tetragonal ordered Ba0.5Ca0.5HfO3 in #123 was studied in HSE06@PBE, where its theoretical VBM–CBM gap equals 5.44 eV.
B1 TeZn (fixed MnTe cell) was studied in GGA-PBEsol, where its theoretical VBM–CBM gap equals 0.00 eV. Measurements on unstrained TeZn (phase not stated) find a band gap of 2.26 eV (300 K, direct; zincblende and wurtzite not distinguished).
hexagonal C2TaW3 in #194 (pressurized to 8 GPa) was studied in GGA-PBE, where its theoretical VBM–CBM gap equals 0.00 eV.
Within HSE06, orthorhombic LiNa2S3 in #38 (ε_biax = +1% in the (001) plane) is found to have a theoretical VBM–CBM gap of 1.65 eV.